Calculated properties

Calculations on a Ga atom (neighbours O at 1.80, 1.84 and 1.91 Å; H at 1.59 Å; nearest metal Ga at 3.02 Å; 1.59 Å from the defect) at an O vacancy holding one H (charge -1; as H on metal; the missing O was bonded to 2 Ga and 2 Zn; nearest metals Zn at 1.3 Å, Zn at 1.6 Å, Ga at 2.3 Å, In at 2.8 Å and Ga at 3.2 Å) in amorphous InGaZnO4 cooled from the melt at 3 K/ps with LAK ΔSCF on r2SCAN geometries (remark: not checked against measurements; a learned potential made the glass; it may ionize in a larger cell; metals trap two of the electrons, and in HSE06 such forms are almost never as stable as charge +1; without the cell's charged background, about 0.2 eV higher per unit of positive charge) yield a Ga 2p core-level binding energy shift relative to the Ga average in the defect-free film of -0.34 eV.